{"compound": "Al2In2BP5", "space_group": "Cm, No. 8", "system": "biaxial ε∥ = +2.4%, (010) plane", "method": "HSE", "theoretical direct gap Eg,dir [eV]": 1.584, "strain energy [meV per atom]": 14.04, "avg. in-plane stress (+ = tension) [GPa]": 4.556}
{"compound": "Ag4SiCO6", "space_group": "Pm", "method": "r²SCAN", "threshold energy for strong absorption (10 per micrometer) [eV]": 2.593, "spectral reflectance at 589 nm [%]": 17.15, "real part of the complex refractive index at 589 nm": 2.405, "extinction coefficient at 589 nm": 0.137, "real part of the complex refractive index at 193 nm": 1.974, "extinction coefficient at 193 nm": 0.896}
{"compound": "Bi2Eu2Yb2O", "space_group": "I4/mmm, No. 139", "system": "biaxial ε∥ = +1.5%, (001) plane", "method": "GGA-PBEsol", "remark": "4f moments left out", "electron spin polarization in an energy window around EF [%]": 98.03, "maximum local spin moment [Bohr magnetons]": 6.619, "strain energy [meV per atom]": 4.072, "avg. in-plane stress (+ = tension) [GPa]": 1.780}
{"compound": "Cr7S8", "space_group": "C2/m, No. 12", "method": "GGA-PBEsol", "remark": "not the ground state", "mean first-shell distance at the S site [Å]": 2.372}